- bare Ru(0001) slab, surface Ru atom (bonded to 9 Ru, and to Si of the adsorbate; level with the adsorbate-free surface's top heavy atom; one of 3 alike) beside intact adsorbed SiF2, coverage = 0.99/nm2: r2SCAN on r2SCAN+rVV10 geometries Bader charge on Ru in the ground state -0.29 e, final-state Bader charge of Ru, including the core-hole charge -0.56 e, spread of the Ru 3d5/2 initial-state shifts across like atoms (highest minus lowest) 0.18 eV
- RuAl(110) (clean surface), surface Ru atom (bonded to H, 6 Al and 4 Ru; level with the adsorbate-free surface's top heavy atom; one of 2 alike) beside reacted B2H6 (split into B2H4 (on Ru) and 2 × H (on Ru)), coverage = 1.00/nm2: r2SCAN on r2SCAN+rVV10 geometries (remark: other products may be lower) Bader charge on Ru in the ground state -1.65 e, final-state Bader charge of Ru, including the core-hole charge -1.50 e